Within RPBE//rev-vdW-DF2, the surface dissociation step CH₃CH(CH₂)NC(CH₃)N* + * → CH₃C(N)NCH(CH₂)CH₂* + H* on Al/Co-terminated CoAl(110) is found to have an activation barrier from the adsorbed reactant of 1.31 eV. initially bare Cu(110), after adsorbing 11.2 O per nm² (0.72 nm² cell) was studied in r²SCAN+rVV10 (remark: a rebuilt layer, which a real surface needn't reach; from a provisional projection; r2SCAN+rVV10's magnetism here may be an artefact), where its mean O-Cu ICOHP (added O bonded to 4 Cu) equals -2.07 eV and its mean O-Cu bond order ICOBI (added O bonded to 4 Cu) equals 0.26. Within HSE06, a Si dangling bond (backed by three Si, a model of the Pb1 centre) near the interface of SiO2 on Si(001) under 1.5% biaxial compression (1.0 Å into Si from interface 1, EF = E_VBM(Si), H₂ molecule reference) (remark: one site in one model; not checked against measurements) is found to have a formation energy from the H-passivated site (charge +1) of 0.97 eV, a formation energy from the H-passivated site (charge 0) of 1.00 eV and a formation energy from the H-passivated site (charge -1) of 1.95 eV. the abstraction reaction CuI(g) + CH₃(g) → Cu(g) + CH₃I(g) was studied in ωB97M-V//ωB97X-D3(BJ), where its Eckart tunneling factor at the highest transition state (100 °C) equals 1, its Eckart tunneling factor at the highest transition state (200 °C) equals 1, its Eckart tunneling factor at the highest transition state (300 °C) equals 1 and its Eckart tunneling factor at the highest transition state (400 °C) equals 1.